- gaseous WCl5(PMe3)⁺, singlet, cation of: pentachloro(trimethylphosphine)tungsten: ωB97X-D3(BJ) maximum bond angle θ(Cl-W-P) 172 deg